DFT results

Task: estimate the DFT (PBEsol) result for MgLuIn₃Ga₃ in P4̄m2.
Answer: density of states within about 0.2 eV of the Fermi level 0.440 states/eV per atom

Task: estimate the r²SCAN+rVV10 result for Au2AgGe in Amm2 (on the lattice of Au2AgSn).
Answer: calculated band gap 0.00 eV